BaMoF6, thin film exposing the (11-20) face, ≈11-Å-thick layer with the outermost F substituted by H, indices in the ordered crystal's lattice basis / HISS / VBM depth below vacuum: 7.26 eV
AgCu5Zn4 in P4/mmm, (101) surface, 5.7 Å film / r²SCAN (remark: doubtful: the k-mesh, or the interpolation on it, may be too coarse) / D(E) averaged from about 0.2 eV below to about 0.2 eV above EF: 0.331 states/eV per atom
HfZrPd2Ge2 in Pmn21 / HISS+SOC / mean atomic volume: 16.8 Å^3/atom
monoclinic SbSeCl in C2/m, two-dimensional structure, 1 layer thick / mTASK / VBM depth below vacuum: 6.18 eV
Ba2WInO6 in Fm-3m, La substituting for Ba, 1 in 8 / LDA (remark: doubtful: it includes the strain energy of another functional's geometry) / substitution energy: 0.55 eV
tetragonal Co4Pt5 in I4/mmm / r²SCAN / D(E) averaged from about 0.4 eV below to about 0.4 eV above EF: 0.759 states/eV per atom / spin polarization P close to the Fermi level: -54.81 % / maximum local spin moment: 2.164 μ_B
(100) tetragonal BaAuZn2Si surface in I4mm, 8.8 Å slab / TASK / vacuum work function: 3.01 eV
La2Pd6Sn in P-3m1, (10-11) surface, 15.4 Å film / r²SCAN / surface energy: 1.15 J/m^2
LaAlSi2 in P-3m1, (11-20) surface, 6.2 Å film / GGA-PBEsol / vacuum work function: 3.88 eV
tetragonal Cs3PtH5 in P4/mbm, Ag on the Pt site, 1 in every 4 substituted / HSE06 (remark: doubtful: it includes the strain energy of another functional's geometry) / substitution energy: 3.43 eV
hexagonal Ta4AlC3 in P63/mmc, Zr on the Al site, 25% Zr doping / r²SCAN / a-axis length: 3.127 angstrom / lattice parameter c: 24.55 angstrom / ⟨dNN⟩ (dopant site, 12-fold coordination): 3.154 angstrom / relative change in volume per atom: 1.724 %
MgYRh in Pnma, Al substituting for Mg, 1 in 8 / r²SCAN / a-axis length: 7.030 angstrom / unit-cell edge length b: 4.108 angstrom / lattice parameter c: 8.463 angstrom / ⟨dNN⟩ (dopant site, 12-fold coordination): 3.006 angstrom / relative change in volume per atom: -0.910 %